Computed values

formula	space group	case	functional	electron affinity [eV]
tetragonal Li₂O(001) surface	P4₂/mnm	thickness t = 4.6 Å	r2SCAN meta-GGA	1.78